First-principles data

Task: estimate the r²SCAN result for the TaZn3 (10-11) surface [P6_3/mmc] (9.4-Å-thick slab).
Answer: work function 4.4 eV